Computed values

SiMe3Cl adsorbed on Si(100)-(2×1), with one H on each dimer atom, 0.85 intact molecules per nm² by rev-vdW-DF2//r²SCAN+rVV10 (remark: not checked against measurements) -> electronic adsorption energy ΔE_ads, exothermic negative -0.31 eV
OH on amorphous Si3N4 (4.3 NH2 and 4.3 NH per nm²), 0.86 intact molecules per nm² by RPBE-D3//r²SCAN+rVV10 (remark: not checked against measurements; one small patch, and a learned potential made the glass; the surface is metastable, as it has a lower form; a bond of the surface opens) -> electronic adsorption energy ΔE_ads, exothermic negative -2.78 eV
SiMe3(OH) adsorbed on bare C54-TiSi2(001), 0.64 intact molecules per nm² by r²SCAN+rVV10 (remark: not checked against measurements; the thin slab distorts; the surface is metastable, as it has a lower form) -> electronic adsorption energy ΔE_ads, exothermic negative -1.33 eV
adsorbed SiF2I2 on Si-terminated CoSi2(111) by r²SCAN+rVV10//rev-vdW-DF2 (remark: the same calculation in rev-vdW-DF2 missed its lab check) -> adsorbate binding energy (negative = attractive) -0.50 eV, ΔE_form (ref. HF(g), SiH4(g), HI(g), H2(g)) -4.49 eV
CH4 adsorbed on fluorinated wurtzite ZnO(10-10), with 11.9 F per nm², coverage 0.75 per nm², intact by r²SCAN+rVV10 (remark: not checked against measurements; the surface is metastable, as it has a lower form) -> electronic adsorption energy ΔE_ads, exothermic negative -0.22 eV
Co(CO)3(NO) adsorbed on bare α-Al2O3(0001), coverage 0.73 per nm², intact by ωB97M-V//r²SCAN+rVV10 (remark: not checked against measurements; a bond of the surface opens) -> electronic adsorption energy ΔE_ads, exothermic negative -1.08 eV
clean RuAl(110) with adsorbed SiHCl3, 1.00 intact molecules per nm² by r²SCAN+rVV10 (remark: this method missed its lab check; at best metastable, as a reacted form is lower in r2SCAN+rVV10) -> electronic adsorption energy ΔE_ads, exothermic negative -0.90 eV
SiMe3Cl adsorbed on bare Si0.5Ge0.5(100), with buckled dimers (p(2×2)), 0.82 intact molecules per nm² by RPBE-D3//r²SCAN+rVV10 (remark: the same calculation in r2SCAN+rVV10 missed its lab check; one random arrangement of the alloy; at best metastable, as a reacted form is lower in r2SCAN+rVV10) -> electronic adsorption energy ΔE_ads, exothermic negative -0.46 eV
adsorbed Cl atom on B-precovered Mo(321), B precoverage 23.4 × 10¹⁴ cm⁻², lateral cell area: 1.11 nm² by rev-vdW-DF2 (remark: this method missed its lab check on clean surfaces; the surface itself rearranges; the layer rearranges into a lower form than its reference) -> adsorbate binding energy (negative = attractive) -3.06 eV, adsorption energy difference from the bare surface (positive if weaker) 1.64 eV
AlMe3 adsorbed on α-cristobalite SiO2(101) with 2.4 OSiMe3 and 2.4 OH per nm², 0.61 intact molecules per nm² by rev-vdW-DF2//r²SCAN+rVV10 (remark: not checked against measurements; distant slab atoms move, so it may depend on the cell's size; one of several forms of this termination; counts from the monomer, though the vapour can be largely dimers) -> electronic adsorption energy ΔE_ads, exothermic negative -0.76 eV
OH(ads) on freestanding ML-WSe2, 0.66 intact molecules per nm² by r²SCAN+rVV10 (remark: not checked against measurements) -> electronic adsorption energy ΔE_ads, exothermic negative -0.54 eV
W(NtBu)2(NMe2)2 adsorbed on chlorinated monoclinic HfO2(-111), with 2.3 terminal Cl and 6.9 bridging Cl per nm², 0.57 intact molecules per nm² by ωB97M-V//r²SCAN+rVV10 (remark: not checked against measurements) -> electronic adsorption energy ΔE_ads, exothermic negative -0.97 eV